Simulation summary

We ran HSE06 on Sr2Ir (space group C2/m, No. 12) and found that its computed band gap is 0.00 eV.
When Sc2Fe17 (space group R-3m) is calculated with r²SCAN, the computed band gap is 0.00 eV.
We ran AM05 on Sr2Pd3ZnGa4 (space group P-4m2, No. 115) (keeping the Sr2Au3ZnGa4 lattice) and found that its computed band gap is 0.00 eV.
We ran SCAN on K2BaIrO4 (space group I-4m2, No. 119) (+2% biaxial strain parallel to (001)) and found that its computed band gap is 1.20 eV.
When AgNCO (space group R3m, No. 160) (keeping the NaNCO lattice) is calculated with DD-RSH-CAM, the computed band gap is 5.22 eV.
When Mg8Pt4Pd2ZnAu (space group P2/m, No. 10) is calculated with HSE12s, the computed band gap is 0.00 eV.
When Sn3Ge2C7 (space group P3m1) is calculated with HSE06, the computed band gap is 0.00 eV.
We ran MS-PBEl on CuAg3Si2Se6 (space group P1, No. 1) (4 GPa) and found that its computed band gap is 0.68 eV.